First-principles data

When CrNi3Zn2 (space group P4/mmm) (on the lattice of MoNi3Zn2) is calculated with AM05, the average DOS within approximately ±0.2 eV of the Fermi level is 0.739 states/eV per atom.

When CaGaZn$_3$ (space group I4mm) is calculated with PET-OMat-S (machine-learned potential), the Hill shear modulus is 19.83 GPa, the Hill Young's modulus E$_H$ is 53.17 GPa, the c$_{11}$ is 79.62 GPa, the c$_{12}$ is 37.54 GPa, the c$_{13}$ is 47.37 GPa and the c$_{33}$ is 77.36 GPa.

When As$_6$GaIn$_6$P (space group R3m) is calculated with hybrid DFT (HSE06), the calculated bandgap is 0.29 eV.

We ran DFT (PBEsol) on FeKO$_6$Sc$_2$ (space group R$\bar{3}$) (remark: without LO-TO splitting) and found that its highest phonon wavenumber at q = 0 (without LO–TO splitting) is 730 cm^-1.

When CMo$_2$N$_2$Ti (space group Cm) is calculated with DFT (PBEsol), the ΔE$_f$ is -0.89 eV/atom.

We ran DFT (PBEsol) on LaNNiSi (space group P4/nmm) and found that its K$_0$ is 151 GPa.

We ran HSEsol on Au$_2$InSb (space group R$\bar{3}$m) (uniaxial strain ε = +1.6% along [1$\bar{1}$00]) and found that its V/N is 22.1 Å3/atom.

When B11 CuTi ((100) in-plane biaxial strain of +1.2%) is calculated with EAM (force field) (remark: without LO-TO splitting), the highest phonon wavenumber at q = 0 (without LO–TO splitting) is 266 cm^-1.

When La$_2$O$_6$PbSn (space group R3) is calculated with MACE-MPA-0+D3(BJ) (machine-learned potential), the lowest ω$_{opt}$(Γ) (< 0 if imaginary) is 84.73 cm^-1.

We ran DFT (PBEsol) on La4Ga2Si5Ge (space group C2) and found that its ΔE$_f$ is -0.75 eV/atom.

When Cu$_2$Se$_2$Sr (space group I4/mmm) is calculated with DFT (PBEsol), the Hill shear modulus is 23.57 GPa, the Hill Young's modulus E$_H$ is 63.62 GPa, the c$_{11}$ is 131.4 GPa, the c$_{12}$ is 28.29 GPa and the c$_{13}$ is 49.11 GPa.

We ran SOGGA on O$_4$ScY (space group Cm) ((010) in-plane biaxial strain of +2%) and found that its one-third of the trace of the high-frequency dielectric tensor is 4.616 and its direction-averaged n(0) is 2.149.